First-principles data

Compound	Space group	Theory	Result
orthorhombic K₂SeS₂	No. 36	r2SCAN	volume 28 Å³/atom
orthorhombic GdBiMn₂O₆	No. 26	r2SCAN	theoretical least direct gap 0.19 eV